Simulation summary

Within HSE, the magnesium-magnesium pair (Mg$_\text{B}$–Mg$_\text{B}$) in zinc-blende BN (charge -1, spin 1/2, about C2v symmetry, nucleus: B with 4 N at 1.53 to 1.58 Å, 4.05 Å from the atom with the most spin, mean of 2 alike) (remark: in a test radical the isotropic part was over 25% off the all-electron value) is found to have a smallest-magnitude principal value of the ¹¹B hyperfine tensor of -0.15 MHz, an intermediate-magnitude principal value of the ¹¹B hyperfine tensor of -3.07 MHz, a boron-11 HFC principal value (largest in magnitude) of -3.33 MHz and a core contribution to A$_{iso}$(¹¹B) of -0.22 MHz.